Compound  Space group  Method  Electronic DOS at the Fermi energy [per eV per atom]
U<sub>3</sub>Fe<sub>2</sub>Si<sub>7</sub>  Cmmm  r²SCAN  0.40
Ti<sub>6</sub>RhGa  Amm2  r²SCAN  0.71
V<sub>12</sub>FeGa<sub>3</sub>  Pmmm  r²SCAN  1.07
Zr<sub>5</sub>ZnSn<sub>3</sub>  P6<sub>3</sub>/mcm  r²SCAN  0.67
Fe14ZnSi  P4/mmm  r²SCAN  0.55
NdB<sub>2</sub>C<sub>2</sub>  P4/mbm  r²SCAN  0.19
TiSe<sub>2</sub>  P6<sub>3</sub>mc  r2SCAN+rVV10  0.20
BaNi<sub>2</sub>Cu  R-3m  r²SCAN  0.63
ZrPt<sub>12</sub>In<sub>3</sub>  P4/mmm  r²SCAN  0.64
Ba<sub>2</sub>Ag<sub>15</sub>Sn<sub>2</sub>  R-3m  r²SCAN  0.38
Zr2MnGa8  P4/mmm  r²SCAN  0.33
Ra<sub>4</sub>AmO<sub>5</sub>  I4  r²SCAN  0.14